Calculations on gaseous Ti(NMe2)2(OH) (name: bis(dimethylamido)(hydroxo)titanium) with PBE0-D3(BJ)//ωB97X-D3(BJ) (remark: not checked against measurements) yield a vertical ionization energy of 6.19 eV and an adiabatic IP of 6.02 eV. With DFT (r2SCAN), we obtain for an In atom (bonded to 5 O at 2.04 to 2.23 Å) in amorphous In-Ga-Zn oxide (In:Ga:Zn = 4:2:3) (defect-free, quenched sample 5) (remark: such values missed their lab check, which had only other elements; a learned potential made the glass) a ¹¹⁵In nuclear quadrupole coupling constant (C_Q) of 170 MHz and an electric field gradient asymmetry parameter of 0.83. Calculations on a shorted capacitor of wurtzite Al0.67Sc0.33N (0001) between Al(111) electrodes (8 cation planes thick, ordered alloy with zigzag chains of the rarer cation, fcc Al strained to fit the film, abrupt single-domain model, with 1/3 N added for each outermost cation at its top interface, polarized away from the top interface) with TASK on r2SCAN+rVV10 geometries (remark: not checked against measurements; an electrode reconstructed) yield an internal electric field along the film normal (positive along the polarization) of 1.9 MV/cm. Calculations on the surface reaction CH2CH(a) → CH2(a) + CH(a) over Si-terminated PtSi(011) (axes b < a < c) with rev-vdW-DF2 yield a C···C distance in the TS, breaking bond of 2.14 angstrom, a modulus of the imaginary harmonic frequency of the transition structure on a rigid slab of 417 cm⁻¹, a q_ads(TS), net Bader charge of -1.46 e and a ZPVE correction to the forward barrier height of -0.08 eV. With PBEsol ΔSCF on r2SCAN+rVV10 geometries, we obtain for a C atom (in CH3; bonded to 3 H, and to 3 W of the surface) of reacted Pt(MeCp)Me3 (split into C8H13Pt (on W) and CH3 (on W)) on bare W(110) (coverage 0.88 per nm²) (remark: not checked against measurements; other products may be lower) a ΔBE(C 1s) vs. C bonded to 3 H and Pt in MeCpPtMe3(g), after adding the work function Φ of the adsorbate-free surface of -0.25 eV. Calculations on a (111) superlattice composed of the perovskites SrTiO3 and SrSnO3 (2/2 cation-layer stacking, stress-free Pc structure) with r2SCAN+rVV10 (remark: not checked against measurements) yield an average bond length d_av of Sr of 2.719 angstrom, a minimum first-shell bond length R_min of Sr of 2.514 angstrom, an effective coordination number (ECoN) of Sr of 10.0, a maximum deviation of strontium from its ideal crystallographic position of 0.14 angstrom, an average bond length d_av of Ti of 1.965 angstrom and a minimum first-shell bond length R_min of Ti of 1.943 angstrom. With rev-vdW-DF2//r2SCAN+rVV10, we obtain for the reaction Ga* + 3 F* + 2 Sn(acac)2(g) → Ga vacancy + GaF(acac)2(g) + 2 SnF(acac)(g) at a top Ga atom (originally bonded to 5 F) on fivefold-coordinated site on GaF3(01-12) (2.01 nm² surface cell) (remark: r2SCAN+rVV10 missed its lab check on which materials etch) a ΔE_rxn per atom removed (overall reaction) of 2.37 eV. Calculations on vapor-phase CF3CO splitting into neutral CF3 and CO fragments (parent molecule: trifluoroacetyl radical) with r2SCAN-D4//ωB97X-D3(BJ) (remark: not checked against measurements) yield a BDE at 0 K of 0.44 eV. Calculations on cleavage of chlorine from surface-bound SiH3Cl, with SiH3 and Cl both staying adsorbed, on CoSi2(111) terminated by silicon with harmonic transition-state theory on r2SCAN+rVV10//rev-vdW-DF2 (remark: the same calculation in rev-vdW-DF2 missed its lab check on barriers) yield a log10 of the forward rate constant in s⁻¹ at 200 °C of 3.6, a log10 of the forward rate constant in s⁻¹ at 300 °C of 5.1, a log10 of the forward rate constant in s⁻¹ at 400 °C of 6.1, a log10 of the reverse rate constant in s⁻¹ at 300 °C, per site at unit coverages of -2.9 and a log10 of the reaction probability per gas-surface collision at 300 °C of -7.6. With r2SCAN + harmonic transition-state theory, we obtain for C migration by the interstitial mechanism in TiAl3 (space group I4/mmm) (in the fastest direction, nearly isotropic, under 1 bar each of CH4 and H2, as if the solution stayed dilute and no compound formed) (remark: not checked against measurements; beyond the dilute limit, so only a formal value) a log₁₀ of the permeability Φ (atoms m⁻¹ s⁻¹) at 800 °C of 12.0. Calculations on a surface Cu atom (bonded to 9 Cu, and to Cl of the adsorbate; level with the adsorbate-free surface's top heavy atom; one of 9 alike) beside reacted AsCl3 (split into As (on Cu) and 3 × Cl (on Cu)) on clean Cu(111) (adsorbed at a surface density of 1.14 × 10¹⁴ per cm²) with r2SCAN+rVV10 (remark: other products may be lower) yield a length of the shortest copper–copper bond of 2.48 angstrom, an upper end of the Cu–Cu bond-length range of 2.54 angstrom and a copper–chlorine bond distance to the adsorbate of 2.38 angstrom. Calculations on N on O's site next to a vacancy of O in wurtzite ZnO (space group P63mc) (charge -1, Cs symmetry, local vibrational mode: the 3rd highest of 3, mainly a stretch of Zn-N) with DFT (r2SCAN) (remark: its lab check passed, but had no case like this; may lie within the host's longitudinal optical band) yield a harmonic frequency of 607 cm⁻¹ and a ν̃_harm (¹⁴N → ¹⁵N at the defect's N) of 592 cm⁻¹. With rev-vdW-DF2, we obtain for ZnEt2 adsorbed on bare NiSi(010), in the setting Pnma, whose b is the shortest axis (coverage 0.44 per nm², reacted: split into ZnC2H5 (on Ni and Si) and C2H5 (on Si), 1 Zn-C bond opened) (remark: not checked against measurements; the thin slab distorts; the surface is metastable, as it has a lower form; other products may be lower) an E_ads for reactive adsorption from the gas phase (negative if exothermic) of -2.46 eV. With LAK on r2SCAN geometries, we obtain for an O atom (neighbours Ga at 1.85 Å (which has 4 O), Ga at 1.90 Å (4 O), In at 2.20 Å (4 O); 2.97 Å from the defect) at an O vacancy (charge +1; the missing O was bonded to 1 In and 3 Zn; nearest metals Zn at 1.9 Å, Zn at 2.0 Å, In at 2.2 Å, Zn at 2.4 Å and Ga at 3.4 Å) in glassy InGaZnO4 (remark: a learned potential made the glass; it may ionize in a larger cell; this form is never the stable one in HSE06) a local s spin magnetization inside the PAW sphere of 0.012 electrons and a p spin population ρ_p inside the atom's PAW sphere of 0.057 electrons. Calculations on an aluminum-for-titanium substitution (Al_Ti) in anatase titanium(IV) oxide (space group I4_1/amd) (charge 0, spin 1/2, about Cs symmetry, nucleus: O with 2 Ti at 1.88 to 2.00 Å and 1 Al at 1.89 Å, 2.65 Å from the atom with the most spin, mean of 2 alike) with hybrid DFT (HSE06) (remark: a lower, rearranged state exists) yield a p contribution to the site's PAW-sphere spin magnetisation of 0.030 electrons. Calculations on the dissociation of adsorbed Mo(PF3) into adsorbed Mo and adsorbed PF3 on the Si-terminated Mo3Si(110) surface with r2SCAN+rVV10//rev-vdW-DF2 (remark: the same calculation in rev-vdW-DF2 missed its lab check; no saddle was found on the path) yield an energy barrier of the proposed pathway from the adsorbed reactant of 1.32 eV. Calculations on the Te + SiH3 dissociation channel of the isolated Te(SiH3) molecule with CCSD(T)//ωB97X-D3(BJ) (remark: not checked against measurements) yield a BDE at 0 K of 2.57 eV. With PBE0-D3(BJ), we obtain for the gas-phase reaction Ga(NHMe)3 → GaH(NHMe)2 + HN=CH2 (remark: not checked against measurements) an enthalpy of reaction at 298 K of 132.7 kJ mol⁻¹ and a reaction entropy at 298 K and 1 bar of 156 J/(mol K). Calculations on the aqueous conversion of [Hf(C6H5O7)(OH)3]²⁻ (distorted octahedral, singlet, ligand bound by 1 alcohol OH and 2 carboxyl O, protonated at coordinated alcohol O) to [Hf(C6H5O7)(OH)3(H2O)]²⁻ (octahedral, singlet, ligand bound by 1 alcohol O and 1 carboxyl O, protonated at carboxyl O) (balanced by liquid water; ligand, in any protonation state: citrate) with ωB97M-V/SMD//B3LYP-D4 with no outer waters (remark: not checked against measurements) yield a standard Gibbs energy change at 25 °C of 29.3 kJ mol⁻¹. Calculations on isopropoxodimethylaluminium adsorbed on a full inhibitor layer of bis(dimethylamino)dimethylsilane (bound by SiMe2(NMe2)2 + H* → SiC4H12N* + C2H7N; 1.8 per nm²), less one molecule per cell, on a-Al2O3 (7.2 OH/nm²) (1.11 nm² supercell) with HSE06-D3(BJ)//r2SCAN+rVV10 (remark: not checked against measurements; one patch of a glass that a learned potential made; the slab has a lower form) yield a non-dissociative adsorption energy (negative if bound) of -2.54 eV. With RPBE, we obtain for Ag at the Cu(111)/β-Si3N4(0001) coincidence interface (areal solute density 1/0.50 nm⁻², commensurate 9:1 surface cells, θ = 0°, ε(Si3N4) = -0.3%, -0.3%) (remark: not checked against measurements; an idealized interface, with no sites tried inside the Si3N4) an impurity segregation energy from substitutional solution in bulk copper, energetically most favourable site (negative if bound) of -0.26 eV. With scalar-relativistic ωB97M-V, we obtain for the isolated neutral Mg–Ca diatomic system (most stable electronic state found, E = 0 for the dissociated atoms) (remark: not checked against measurements) an interaction potential at an internuclear distance of 2.6 Å of 1.389 eV, an interaction potential at an internuclear distance of 2.8 Å of 0.813 eV, an interaction potential at an internuclear distance of 3 Å of 0.450 eV, an interaction potential at an internuclear distance of 3.25 Å of 0.185 eV and an interaction potential at an internuclear distance of 3.5 Å of 0.045 eV. With r2SCAN-D4/SMD//B3LYP-D4, we obtain for the aqueous cleavage of the Si-As bond of SiH2(OH)-AsH2 (a cluster model of arsenic-doped silicon) by water (3 additional explicit water molecules, pure water, direct pathway without an adduct) (remark: this method missed its lab check) a free energy of the pre-reaction complex with respect to the isolated reactants at 25 °C of 11.1 kJ mol⁻¹, a free energy of TS1 with respect to the isolated reactants at 25 °C (Si–O bond forming, Si–As bond breaking, hydrogen transfer) of 72.1 kJ mol⁻¹, a Gibbs energy with respect to the infinitely separated reactants of the intermediate with the bond cleaved and a new group attached to the centre at 25 °C of 39.3 kJ mol⁻¹ and a product-complex free energy at 25 °C, referenced to the free reactants of -56.4 kJ mol⁻¹. Calculations on a C atom (in C3H9NSi; bonded to 3 H and Si) of the adsorbed product of the step O-SiMe2(NMe2)* + H → O-SiMe(NMe2)* + CH4 (earlier: SiMe2(NMe2)2 binds at O-H and loses NMe2 as HNMe2) on SiO2(101) (α-cristobalite, single SiOH: 4.9 nm⁻²) (adsorbed at a surface density of 0.61 × 10¹⁴ per cm²) with PBEsol ΔSCF on r2SCAN+rVV10 geometries (remark: its lab check passed, but had no case like this; the product may have lower forms) yield a C 1s binding energy (referenced to the vacuum level of the adsorbate-free surface, calibrated to one measured line) of 289.94 eV.